Calculated properties

At the DFT-PBEsol level, monoclinic zinc vanadium oxide ZnV$_2$O$_6$ (C2) (remark: doubtful) shows a hole mass (harmonic mean over directions) of 2.894 m_e. At the DFT (LDA) level, monoclinic ordered Mg$_{0.5}$Zn$_{0.5}$O (Cm) (at 12 GPa) shows a hole mass (harmonic mean over directions) of 0.875 m_e.